AgInGa2 (P4/mmm), Au substituting for Ag, site fraction 1/8 / MS1 / density of states within about 0.4 eV of the Fermi energy 0.347 states/eV per atom